Simulation summary

Formula  Space group  System  Functional  Result
ScIrGe  Pnma  -  r2SCAN  electron-phonon resistivity at 300 K 98 μΩ·cm
Ba$_5$Nb$_4$O$_{15}$  P$\bar{3}$m1  -  r2SCAN  magnetic moment per atom 0.0 μ_B/atom
Hg$_2$GeSe$_4$  I$\bar{4}$  -  r²SCAN+rVV10  a-axis lattice thermal conductivity at 300 K (r2SCAN, phonon BTE) 1.19 W/(m K); κ$_{lat}$,b (300 K, BTE, r2SCAN) 1.19 W/(m K); r2SCAN BTE lattice thermal conductivity along c at 300 K 0.88 W/(m K); r2SCAN BTE mean free path Λ$_{50}$ at 50% thermal conductivity accumulation at 300 K 59.2 nm; lattice contribution to the thermal conductivity at 300 K (directional average, single isotope per element, r2SCAN + BTE) 1.10 W/(m K); fractional four-phonon contribution to the inverse lifetime of heat-carrying phonons at 300 K from Boltzmann transport theory at the r2SCAN level 18.5 %
MgZnS$_2$  Pna2$_1$  wavelength: 580, thickness: 600, diameter: 10, bias: 0.5, gap: HSE06, bands: semilocal  HSE06, without spin-orbit coupling  calculated absorber energy bandgap (E$_g$) in the photodiode 4.08 eV
YRu$_2$O$_6$  P$\bar{3}$1m  (10$\bar{1}$1) surface plane  r2SCAN  vacuum work function 5.4 eV
CdSc$_2$S$_4$  Fd$\bar{3}$m  carriers: electrons  full matrix elements in PBEsol, on HSE06's bands  full-matrix-element electron mobility 180 cm2/V·s
Pt$_2$CuBe  P4/mmm  -  r2SCAN  average volume per atom 12 A^3/atom
BaLa$_2$O$_2$  P$\bar{3}$m1  (01$\bar{1}$2) surface plane  r2SCAN  vacuum work function 2.5 eV